Simulation summary

one Pd atom on free-standing monolayer 1T-PtS2 with two S vacancies, one in each face and as close as they can be, where it lands, in a periodic sheet of 46 atoms | HSE06+rVV10 on r²SCAN+rVV10 geometries | HOMO level, with the atom-side vacuum level as zero -6.17 eV | absolute LUMO level on the vacuum scale, atom side -4.79 eV
gas-phase dissociative electron attachment e⁻ + ZrCpH → ZrH + Cp⁻ | PBE0-D3(BJ)//ωB97X-D3(BJ) (remark: not checked against measurements; a ground state's spin is unsure) | 0 K thermochemical limit for the reaction 2.89 eV